{"compound": "TeSePtS6", "space_group": "#8", "method": "rev-vdW-DF2", "remark": "doubtful: the cell and its end members may not have kept one structure", "energy of mixing from Te2PtS6 and Se2PtS6 in the C2/m structure [meV/atom]": 6.441}